r2SCAN meta-GGA gives Li3Ta8Ir8Al3Sn5 (R3m) a shear modulus of 92 GPa and a Young's modulus of 239 GPa. r2SCAN+rVV10 gives LiCa$_3$AlAs$_2$Se$_2$ (No. 10) a net moment of 0.00 μB per atom. a hydrogen-like model (on r2SCAN+rVV10's band mass) gives interstitial hydrogen in TlYTeSe (No. 160) (remark: a hydrogen-like estimate) a defect's acceptor level, above the valence-band top of 0.01 eV and a defect's deepest level, from the nearer band edge of 0.01 eV. r2SCAN meta-GGA predicts that a neutral vacant sulfur site in Ca$_{16}$NiS$_{15}$ (No. 229) (S-rich) has a defect formation energy of 5.24 eV.